DFT results

Compound, System, Functional, Remark, Result
"Si(100)-(2×1), with one H on each dimer atom", "etch step (*Si)2(*SiH)SiH + NF2(g) → (*Si)2(*SiH)Si• + NHF2(g) (NF2• taking H), 1.18 nm² cell", transition-state theory on rev-vdW-DF2//r2SCAN+rVV10, r2SCAN+rVV10 missed its lab check on barriers; semilocal DFT tends to lower or remove radicals' barriers, "base-10 logarithm of the reaction rate in s⁻¹ per unoccupied site, starting from the gaseous reactant at 1 Torr and 25 °C 0.0; base-10 logarithm of the reaction rate in s⁻¹ per unoccupied site, starting from the gaseous reactant at 1 Torr and 250 °C 1.1; base-10 logarithm of the reaction rate in s⁻¹ per unoccupied site, starting from the gaseous reactant at 1 Torr and 600 °C 1.9; log10 of the elementary-step rate constant in s⁻¹ from the adsorbed state at T = 25 °C 8.3"
amorphous SiO2 surface bearing 4.1 OH per square nanometer, "etch step (*O)SiF3 + H2S(g) → *OH + SiF3(SH)(g) (H2S breaking the last Si-O back bond; once the site has reacted with 2 HF), initial coordination shell of the reacting Si: 3 F at 1.56, 1.57 and 1.57 Å plus 1 O at 1.60 Å, scissile bond 1.60 Å, supercell area 1.45 nm²", transition-state theory on rev-vdW-DF2//r2SCAN+rVV10, "r2SCAN+rVV10 missed its lab check on barriers; one patch of a glass that a learned potential made; one site of one small amorphous model; the surface is metastable, as it has a lower form", "base-10 logarithm of the reaction rate in s⁻¹ per unoccupied site, starting from the gaseous reactant at 1 Torr and 25 °C -15.2; base-10 logarithm of the reaction rate in s⁻¹ per unoccupied site, starting from the gaseous reactant at 1 Torr and 250 °C -7.9; base-10 logarithm of the reaction rate in s⁻¹ per unoccupied site, starting from the gaseous reactant at 1 Torr and 600 °C -3.8; log10 of the elementary-step rate constant in s⁻¹ from the adsorbed state at T = 25 °C -11.6; log10 of the elementary-step rate constant in s⁻¹ from the adsorbed state at T = 250 °C -1.8; log10 of the elementary-step rate constant in s⁻¹ from the adsorbed state at T = 600 °C 3.4"
"otherwise H-covered Si0.75Ge0.25(001)-2×1, strained to the lattice of Si (−1.0%)", "reaction SiHCl3(g) → SiHCl2* + Cl* (dissociative adsorption) at the two atoms of one dimer (bare Si and bare Si), 2.36 nm² cell", transition-state theory on r2SCAN+rVV10, this method missed its lab check on barriers; one random arrangement of the alloy, "log₁₀ of the rate of crossing the barrier from the gas, per free site, in s⁻¹, at p = 1 Torr and T = 400 °C 1.6; log₁₀ of the rate of crossing the barrier from the gas, per free site, in s⁻¹, at p = 1 Torr and T = 600 °C 1.6; log₁₀ of the rate of crossing the barrier from the gas, per free site, in s⁻¹, at p = 1 Torr and T = 800 °C 1.6; log₁₀ of the rate of crossing the barrier from the gas, per free site, in s⁻¹, at p = 1 Torr and T = 1000 °C 1.7; log10 k_ads→TS (k in s⁻¹) at 400 °C 10.4; log10 k_ads→TS (k in s⁻¹) at 600 °C 10.7"
"unpassivated, adsorbate-free Si(001) surface, 2×1", "reaction SiH3CH3(g) → SiH2CH3* + H* (dissociative adsorption; SiH2CH3 goes to the C atom and H to the Si atom) at the two atoms of one dimer (bare Si and bare C), A = 2.36 nm² per surface cell", transition-state theory on r2SCAN+rVV10, this method missed its lab check on barriers, "log₁₀ of the rate of crossing the barrier from the gas, per free site, in s⁻¹, at p = 1 Torr and T = 400 °C 3.6; log₁₀ of the rate of crossing the barrier from the gas, per free site, in s⁻¹, at p = 1 Torr and T = 600 °C 3.2; log₁₀ of the rate of crossing the barrier from the gas, per free site, in s⁻¹, at p = 1 Torr and T = 800 °C 3.0; log₁₀ of the rate of crossing the barrier from the gas, per free site, in s⁻¹, at p = 1 Torr and T = 1000 °C 2.9; log10 k_ads→TS (k in s⁻¹) at 400 °C 11.1; log10 k_ads→TS (k in s⁻¹) at 600 °C 11.3"